Simulation summary

r2SCAN+rVV10 predicts that polar orthorhombic HfO<sub>2</sub> (space group Pca2_1) with 6.25% of the cations replaced by Sr and 12.5% by Ta (stress-free, one quasi-random Hf26Ta4Sr2O64 cell) has a density of 10.142 g/cm³ and an effective polar phonon frequency of 288 cm-1. DFT-PBEsol predicts that randomly placed S atoms on Al sites in CuAl2 (space group I4/mcm) (2.9 per 100 lattice sites, or 4% of the Al sites) (remark: many defects may have changed form on relaxing) has a density of 4.50 g/cm³ and a volume change from the perfect crystal with as many sites (uncertain by 0.5 points or more) of 0.1 %.